Simulation summary

crystal & case & theory & remark & Si–N distance (attacked atom to leaving atom) [angstrom] & Si–S distance (attacked atom to the molecule's S) [angstrom] & distance between the S of the molecule and the transferred H [angstrom] & distance between the leaving N and the transferred H [angstrom] \\
\hline
amorphous SiOCN with 11 at.% H (Si40O40N18C10H14 model) & reaction Si-N + H2S → Si-SH + H-N of one molecule with one Si-N bond, at one 1.74 Å bond picked as typical, with the attacked Si bonded to 3 O and 1 N, and the leaving N to 1 H and 2 Si at angles of 107° and 139° to the bond, with the molecule beside it, before it reacts & r2SCAN+rVV10 & the glass is a bond-switching model & 1.74 & 4.20 & 1.34 & 4.48 \\